First-principles data

r2SCAN meta-GGA run on BaLaGa3O7 (Cmm2, No. 35), at 300 K finished: κ_lat (a axis) = 1.9 W m⁻¹ K⁻¹, lattice thermal conductivity along [010] = 1.7 W m⁻¹ K⁻¹, c-axis phonon thermal conductivity k_ph = 1.6 W m⁻¹ K⁻¹
r2SCAN meta-GGA run on Rb2YPuO6 (Fm-3m), at 300 K finished: frequency below which phonons contribute 50% of κ_L = 74 cm⁻¹, frequency below which phonons contribute 90% of κ_L = 203 cm⁻¹
r2SCAN meta-GGA run on grossite (monocalcium dialuminate) finished: high-frequency dielectric constant = 2.68, ionic contribution to the dielectric constant = 5.97, refractive index n = 1.64, linear birefringence = 0.035, normal-incidence reflectance below the band gap = 0.058, electronic polarisability = 12.8 Å³ per formula unit; vs expt.: refractive index = 1.64 (single crystal, approximate, 0.4% Nd), size of the birefringence = 0.035 (monoclinic, single crystal, at 589 nm)
PBEsol+U run on Ni3Cr2O8 (C222_1, No. 20) (remark: signs depend on the cell's orientation) finished: piezoelectric coefficient d14 = 8.1 pC/N, piezoelectric coefficient d25 = -4.9 pC/N, piezoelectric coefficient d36 = 1.1 pC/N
r2SCAN + SOC run on BeSnN2 (Pna2_1, No. 33), mobile holes (h⁺) finished: thermoelectric power at 900 K and a carrier density of 1e+18 cm⁻³ = 731 uV/K, thermoelectric power at 900 K and a carrier density of 1e+19 cm⁻³ = 534 uV/K, thermoelectric power at 900 K and a carrier density of 1e+20 cm⁻³ = 341 uV/K, thermoelectric power at 900 K and a carrier density of 1e+21 cm⁻³ = 172 uV/K
HSE06 hybrid DFT run on Cu2Ga2SeS3 (C2, No. 5), Ga 2p3/2 core level finished: E_B referred to the valence-band maximum (VBM) = 1114.29 eV
r2SCAN meta-GGA run on olivine-type Mn2SiSe4 finished: average Mn vibrational frequency ω_av = 129 cm⁻¹, average Si vibrational frequency ω_av = 357 cm⁻¹, average Se vibrational frequency ω_av = 142 cm⁻¹
r2SCAN meta-GGA run on Li2ZrN2 (lithium zirconium nitride) (P-3m1, No. 164) finished: 1D u_rms(Li) at 0 K = 0.076 angstrom, 1D u_rms(Zr) at 0 K = 0.034 angstrom, 1D u_rms(N) at 0 K = 0.052 angstrom